| Formula | Case | Method | Remark | Bader atomic charge of the O atom taking part in the reaction, at the transition state [e] | Bader atomic charge of the Mo atom taking part in the reaction, at the transition state [e] | Bader atomic charge of the C atom taking part in the reaction, at the transition state [e] |
|---|---|---|---|---|---|---|
| amorphous SiO2 with 4.1 OH per nm² | reaction [CH3O3S]* + Mo(CO)6 → [CH3O3S]Mo(CO)5* + CO at a full inhibitor layer of methanesulfonic acid (bound by MeSO3H + OH* → CH3SO3* + H2O; 3.4 per nm²), 1.45 nm² cell | r2SCAN+rVV10 | one patch of a glass that a learned potential made; the slab has a lower form | -1.40 | 1.43 | 1.17 |